First-principles data

Within rev-vdW-DF2//r²SCAN+rVV10, the etch reaction HfF4(s) + 4 Hhfac(g) → Hf(hfac)4(g) + 4 HF(g) of bulk HfF4 (space group C2/c) (remark: only r2SCAN+rVV10 has a lab check's verdict) is found to have a ΔE_rxn per atom removed (overall reaction) of 1.68 eV.
Within RPBE//r²SCAN+rVV10, the etch step *Hf + *OH + HBr(g) → *Hf-Br + H2O(g) (HBr turning OH into H2O) on amorphous HfO₂ slab with an areal density of 6.7 OH per nm² (cell area 1.19 nm²) (remark: not checked against measurements; one patch of a glass that a learned potential made) is found to have a binding energy of the reactant on the surface before reaction (negative if bound) of 0.07 eV, a reaction energy at infinite separation of both reactants and products of -0.44 eV, an energy of the separated products relative to the separated reactants, at the most favourable site found of -0.66 eV, a reaction energy before product desorption, relative to the separated reactants of -0.39 eV and an E_des(product) of -0.05 eV.
Within ωB97X-D3(BJ), the transition state of the gas-phase abstraction Co(tmeda)Cl2 + H → Co(tmeda)Cl + HCl (triplet path; tmeda: tetramethylethylenediamine) is found to have an unsigned imaginary frequency νi of 34 1/cm, a length of the additional Co-H bond between the two reactants of 1.76 Å, a Mayer bond order of the additional Co–H bond between the two reactants of 0.22, a Hirshfeld group charge Q of the atoms originating from the first reactant of -0.09 e and a net unpaired spin population on the atoms from the first reactant of 2.01.
atomic N adlayer on Co/Si-terminated CoSi₂(110) (A = 1.21 nm²) was studied in r²SCAN+rVV10//rev-vdW-DF2 (remark: not checked against measurements; may be too high, as it was run without spin), where its ΔEf per adsorbate at 0.8 nm^-2 vs. N₂(g), mean equals -0.51 eV.
The band of the wag of H bonded to two Ga (mixed with the bend of GaH bonded to three N; one mode per cell) at the reacting site after the step H2(g) → H* + H* (at an adatom and the nearest rest atom (bare Ga and bare Ga)) on clean GaN(0001)-2×2 with Ga adatoms (simulation cell of 1.0 nm²) was studied in rev-vdW-DF2 (remark: the product may have lower forms; less sure, as it couples to atoms that were held), where its vibrational frequency in the harmonic approximation equals 583 1/cm.
Within PBE0-D3(BJ) on r²SCAN+rVV10 geometries, the reaction Si-CH3 + HCl → Si-Cl + CH4 of one molecule with one Si-CH3 bond in porous organosilicate glass (SiCOH) with two methyl groups to three Si (modelled as Si27C18O45H54) (at one 1.84 Å bond picked for a low product, with the attacked Si bonded to 3 O and 1 C, and the leaving C to 3 H and 1 Si at angles of 110°, 111° and 111° to the bond) (remark: the glass is a bond-switching model) is found to have a calculated band gap Eg at Γ of the pristine host (no molecule present) of 7.77 eV, a calculated Eg (supercell, Γ, pre-reaction complex) of 7.74 eV, a calculated Eg (Γ point, TS) of 6.23 eV and a calculated zone-centre energy gap of the cell at the product geometry of 7.85 eV.
Within PW6B95-D3(BJ) on a saddle from the learned potential OrbMol-v2, the gas-phase ligand exchange MoH2Cp2 + Al(CH3)3 → MoH2(CH3)Cp + Al(CH3)2Cp (remark: not checked against measurements; DFT didn't confirm this saddle) is found to have a relative electronic energy of the singlet TS for step 1 of 2 (separated reactants taken as zero) of 197.9 kJ/mol.
An O atom (bonded to 2 In, 1 Ga and 1 Zn; 3.88 Å from the defect) at interstitial H (charge -1; as H on metal; nearest metals Zn at 1.6 Å, In at 1.8 Å, In at 3.2 Å, In at 3.4 Å and Ga at 3.5 Å) in amorphous In-Ga-Zn oxide (In:Ga:Zn = 2:1:1) was studied in HSE06 on r²SCAN geometries (remark: such values missed their lab check; a learned potential made the glass; usually not the lowest form at this charge; includes a lasting rearrangement of the glass), where its C_Q(¹⁷O) equals -1.43 MHz.